Computed values

interstitial H at the metastable form of the coincidence interface of Si-terminated NiSi2(111) with O-terminated α-quartz SiO2(0001), one solute atom per 0.88 nm², with SiO$_{2}$ strained 2.4% and 2.4% to fit a 7:4 surface-cell match at 19.1° rotation; RPBE (remark: not checked against measurements; an idealized interface, with no sites tried inside the SiO2; the partner has distorted; the clean interface may be only metastable); segregation energy from an interstitial site in bulk NiSi2 (negative if bound) (most stable site): -1.71 eV
non-crystalline In–Ga–Zn oxide with [In]:[Ga]:[Zn] = 3:1:2, O atom (bonded to 3 In and 1 Zn; 3.77 Å from the defect) at interstitial H (charge -1; as H on metal; nearest metals Zn at 1.8 Å, In at 1.9 Å, Zn at 2.5 Å, In at 2.7 Å and Ga at 3.3 Å); DFT (r2SCAN) (remark: not checked against measurements; a learned potential made the glass; usually not the lowest form at this charge; includes a lasting rearrangement of the glass; without the cell's charged background, about 0.2 eV higher per unit of positive charge; with the core hole its sign may differ); initial-state O 1s binding-energy shift (relative to its element's mean in the defect-free film): 0.54 eV; initial-state O 1s binding-energy shift (relative to the same atom without the defect): 0.06 eV
gaseous SiHF2, name: difluorosilyl radical; binary-encounter-Bethe (BEB) theory on Hartree-Fock orbitals with an ωB97M-V threshold (remark: not checked against measurements); total electron-impact ionization cross section at 10 eV: 0.0429 Å²; total electron-impact ionization cross section at 12 eV: 0.224 Å²; total electron-impact ionization cross section at 15 eV: 0.465 Å²; total electron-impact ionization cross section at 20 eV: 1.06 Å²; total electron-impact ionization cross section at 30 eV: 2.59 Å²; total electron-impact ionization cross section at 50 eV: 4.08 Å²
one Zn atom on free-standing monolayer 1H-WS2 with two neighbouring S vacancies in the upper face; RPBE on r²SCAN+rVV10 geometries (remark: not checked against measurements; assumes that the spin changes freely); barrier to pass through the sheet from where it lands (from above): 4.00 eV; barrier to pass through the sheet from where it lands (from below): 4.27 eV
low-density amorphous InGaZnO$_{4}$ (5.53 g/cm³), O atom (bonded to 1 In, 1 Ga and 1 Zn; 3.40 Å from the defect) at interstitial H (charge +1; as a hydroxyl; nearest metals Zn at 2.5 Å, In at 2.6 Å, Zn at 2.6 Å, Ga at 2.7 Å and Zn at 2.9 Å); LAK on r²SCAN geometries (remark: such values missed their lab check; a learned potential made the glass; the structure isn't a minimum in HSE06; includes a lasting rearrangement of the glass); quadrupole coupling C_Q of ¹⁷O: 5.36 MHz
aqueous [CrF3(H2O)3], octahedral, quartet; ωB97M-V/SMD//B3LYP-D4 with no outer waters (remark: a structure keeps a stray imaginary mode); intrinsic atomic orbital charge on Cr: 1.61 e; mean intrinsic atomic orbital charge per F ligand: -0.70 e; mean intrinsic atomic orbital charge per water ligand: 0.16 e; intrinsic atomic orbital charge on the most positive H: 0.441 e; spin population on Cr: 2.84
α-cristobalite SiO2(101) with 4.9 single silanols per nm², surface O atom (bonded to Si, and to Sn of the adsorbate; 0.1 Å above the adsorbate-free surface's top heavy atom) beside the adsorbed product of the step O-H* + Sn(NMe2)4 → O-Sn(NMe2)3* + HNMe2, coverage 0.61 per nm²; HSE06 ΔSCF on r²SCAN+rVV10 geometries (remark: its lab check passed, but had no case like this; the product may have lower forms); core-level O 1s binding energy (from the vacuum level of the adsorbate-free surface, calibrated to one measured line): 537.16 eV; core-level O 1s binding-energy shift (relative to the substrate's own line): -0.79 eV
aqueous conversion of [Hf(H3SiO4)(OH)3(H2O)2] (distorted octahedral, singlet, ligand bound by 1 O, protonated at O ×3) to [Hf(H3SiO4)(OH)3(H2O)3] (pentagonal bipyramidal, singlet, ligand bound by 1 O, protonated at O ×3), balanced by liquid water; ligand, in any protonation state: silicate; LC-ωPBE-D3(BJ)/SMD//B3LYP-D4 with no outer waters (remark: not checked against measurements); standard Gibbs energy change at 25 °C: 36.8 kJ/mol
gaseous Mo(O)EtCl, name: chloro(ethyl)oxomolybdenum; ωB97M-V//ωB97X-D3(BJ) (remark: a ground state's spin is unsure); Mo 4d share of the orbital emptied by vertical ionization: 78 %; Mo 5s share of the orbital emptied by vertical ionization: 8 %; C 2p share of the orbital emptied by vertical ionization: 5 %; root-mean-square radius of the orbital emptied by vertical ionization: 1.4 Å
an interstitial O2 molecule in amorphous In-Ga oxide (In:Ga = 3:1), charge -1, as a superoxide ion, with O bonded to In at 2.28 Å, In at 2.33 Å, and O bonded to In at 2.50 Å; DFT (r2SCAN) (remark: a learned potential made the glass); O-O bond length: 1.344 Å; highest harmonic wavenumber of the defect's atoms, with the host held: 1114 cm-1; mean Bader charge of that O: -0.42 e
bixbyite indium sesquioxide, point defect $\mathrm{P_{O}}$, N↑ − N↓ equivalent to 1 μB at q = +4 and 0 μB at q = +3; DFT (r2SCAN) (remark: it has rearranged away from the named sites; one charge is never the lowest (negative U)); mass-weighted displacement ΔQ between the charge states (+4/+3): 4.60 amu^½ Å; largest displacement of an atom between the charge states (+4/+3): 0.37 Å
Mo(110) with a terrace F density of 0.9 per nm², etch step *MoF2 + *F → MoF3(g) (the Mo is an adatom, and takes F from the terrace), 1.12 nm² supercell; rev-vdW-DF2//r²SCAN+rVV10 (remark: not checked against measurements); activation barrier: 0.80 eV
Ru self-diffusion in bulk hcp Ru; DFT (PBEsol) (remark: the same calculation in r2SCAN missed its lab check); migration barrier of the Ru vacancy: 2.45 eV; migration barrier of the Ru self-interstitial: 0.00 eV
threefold-coordinated Ge atom bonded to three Si atoms near the interface of strain-relaxed Si$_{0.75}$Ge$_{0.25}$(001) with SiO$_{2}$, z = 0.6 Å into Si$_{0.75}$Ge$_{0.25}$, with z = 0 at interface 2; TASK (remark: one site in one model; shallow levels aren't counted); stable charge with the Fermi level at the VBM of Si0.75Ge0.25: 0.00 e; stable charge with the Fermi level at the CBM of Si0.75Ge0.25: -1 e
acidic Si–O hydrolysis (cluster: Si(OH)F$_{2}$-OSi(OH)$_{3}$, model for: SiO$_{2}$, etchant: aq. H$_{3}$O⁺), 3 additional explicit waters, etchant concentration 1 mol/L, associative mechanism, alternative to the lowest-energy path located; ωB97M-V/SMD//B3LYP-D4 (remark: this method missed its lab check; probably too high, as the hydronium must stay beside the bond); Gibbs energy barrier at 25 °C (largest rise from the reactants or any minimum reached first): 83.3 kJ/mol
Na and Al co-doped wurtzite ZnO (16.7% and 16.7% of cation sites, respectively), fully relaxed Zn$_{32}$Na$_{8}$Al$_{8}$O$_{48}$ supercell, one special quasi-random structure; r²SCAN+rVV10; mean Bader charge of Zn: 1.28 e; mean Bader charge of Na: 0.85 e; mean Bader charge of Al: 2.56 e; mean Bader charge of O: -1.42 e
non-crystalline In–Ga–Zn oxide with [In]:[Ga]:[Zn] = 4:2:3, O atom (bonded to 2 In and 1 Ga at 1.85 to 2.14 Å), defect-free, melt-quenched sample 5; LAK on r²SCAN geometries (remark: such values missed their lab check; a learned potential made the glass); quadrupole coupling C_Q of ¹⁷O: 4.55 MHz
gaseous OsO4, name: osmium tetroxide; CCSD(T)//ωB97X-D3(BJ) (remark: spin-contaminated); vertical ionization energy: 12.77 eV
gas-phase dissociation Si(allyl)F3⁺ → SiF3 + allyl⁺; ωB97M-V//ωB97X-D3(BJ) (remark: not checked against measurements); dissociation energy at 0 K: 2.22 eV
Se substitutional at the Te site of freestanding single-layer 2H-MoTe$_{2}$; rev-vdW-DF2 (remark: a lower bound, as the guest's own compounds aren't counted; not checked against measurements); formation energy when neutral (Mo-rich, with Se from solid Se): -0.87 eV; formation energy when neutral (Te-rich, with Se from solid Se): -0.60 eV
gas-phase reaction Zr2Cl8 → 2 ZrCl4; RPBE//PBE0-D3(BJ) (remark: not checked against measurements); dissociation enthalpy at 298 K: -22.5 kJ/mol
indium gallium oxide (amorphous, 1 In per 1 Ga), O atom (neighbours In at 2.10 Å (which has 5 O), In at 2.22 Å (6 O), In at 2.30 Å (5 O), In at 2.35 Å (6 O); 2.99 Å from the defect) at an O vacancy holding one H (charge +1; as H on metal; the missing O was bonded to 2 In and 1 Ga; nearest metals In at 1.8 Å, In at 2.0 Å, Ga at 2.8 Å, In at 3.6 Å and Ga at 3.7 Å); DFT (r2SCAN) (remark: not checked against measurements; a learned potential made the glass; includes a lasting rearrangement of the glass; without the cell's charged background, about 0.2 eV higher per unit of positive charge; with the core hole its sign may differ); initial-state O 1s binding-energy shift (relative to its element's mean in the defect-free film): 0.16 eV; initial-state O 1s binding-energy shift (relative to the same atom without the defect): 0.63 eV
yttrium- and gallium-doped Pca2_1 ZrO$_{2}$ with the two dopants on 3.12% and 3.12% of the cation sites respectively and 1.56% of the O sites vacant for charge compensation, fully relaxed Zr$_{30}$YGaO$_{63}$ supercell, one special quasi-random structure; r²SCAN+rVV10; effective coordination number of Y: 6.8; mean bond length of Y: 2.266 Å; effective coordination number of Zr: 6.6; mean bond length of Zr: 2.143 Å; effective coordination number of Ga: 4.4; mean bond length of Ga: 1.936 Å
a-Si$_{3}$N$_{4}$ with 4.3 NH$_{2}$/nm² and 4.3 NH/nm², reaction Mo(MeCp)(CO)2(NO) → Mo(MeCp)(CO)(NO)* + CO (Mo(MeCp)(CO)2(NO) = dicarbonyl(methylcyclopentadienyl)(nitrosyl)molybdenum), surface cell area 1.16 nm²; r²SCAN+rVV10 (remark: its edge-sharing tetrahedra may be unusually reactive; one patch of a glass that a learned potential made; the slab has a lower form); length of the new Mo-N bond in the product: 2.22 Å
gaseous AuCl3, name: gold trichloride; binary-encounter-Bethe (BEB) theory on Hartree-Fock orbitals with an ωB97M-V threshold (remark: not checked against measurements; Hartree-Fock's electronic state may differ from DFT's); total electron-impact ionization cross section at 12 eV: 0.211 Å²; total electron-impact ionization cross section at 15 eV: 1.57 Å²; total electron-impact ionization cross section at 20 eV: 4.63 Å²; total electron-impact ionization cross section at 30 eV: 9.07 Å²; total electron-impact ionization cross section at 50 eV: 12.8 Å²; total electron-impact ionization cross section at 70 eV: 13.7 Å²
amorphous In-Zn oxide (In:Zn = 5:1), In atom (bonded to 6 O; 2.56 Å from the defect) at an O vacancy holding two H (charge +2; as one H on metal and a hydroxyl; the missing O was bonded to 3 In; nearest metals In at 2.1 Å, In at 2.1 Å, In at 2.3 Å, In at 3.4 Å and In at 3.6 Å); DFT (r2SCAN) (remark: such values missed their lab check, which had only other elements; a learned potential made the glass; includes a lasting rearrangement of the glass); quadrupole coupling C_Q of ¹¹⁵In: -111 MHz; field-gradient asymmetry η: 0.54
elementary step *BOC(CH$_{3}$)(CHC(CH$_{3}$)(O)) → *acac + *B over Ir(211), acac: acetylacetonate; rev-vdW-DF2 (remark: not checked against measurements); reaction energy (each species adsorbed separately): 0.17 eV
calcium monosilicide (CaSi) (space group Cmcm, #63), point defect $\mathrm{Ca_{i}}$; RPBE (remark: the same calculation in r2SCAN missed its lab check on diffusion in compounds); migration barrier (along a): 0.64 eV; activation energy of diffusion, formation plus migration (along a, stoichiometric crystal at 300 °C): 4.38 eV; migration barrier (along c): 1.07 eV; activation energy of diffusion, formation plus migration (along c, stoichiometric crystal at 300 °C): 4.82 eV
S-segregated Cu(111)/Ti(0001) coincidence interface, substituting on the most compressed Cu site, one solute atom per 0.66 nm², matched at 4:3 surface cells, rotated by 30°, Ti strained by -0.6% and -0.6%; DFT (r2SCAN) (remark: not checked against measurements; an idealized interface, with no sites tried inside the Ti); segregation energy from a substitutional site in bulk Cu (negative if bound): -0.18 eV
isolated neutral Cd–Te atom pair, lowest state found, impact parameter b = 0, vs. E$_{cm}$; scalar-relativistic MP2 (remark: not checked against measurements); distance of closest approach (at 1 eV): 2.084 Å; distance of closest approach (at 3 eV): 1.955 Å; distance of closest approach (at 10 eV): 1.741 Å; distance of closest approach (at 30 eV): 1.504 Å; distance of closest approach (at 100 eV): 1.231 Å
GeSi3 (space group P-4m2), Re on Ge's site, an ordered alloy; hybrid DFT (HSE06) (remark: this method missed its lab check); highest stable charge: 0.00 e; lowest stable charge: -1 e
NbAs (space group I41md); RPBE on rescaled r²SCAN geometries (remark: not checked against measurements); bulk ballistic conductance per area at 300 K (along [1-10]): 0.0602 ×10¹⁵ S/m²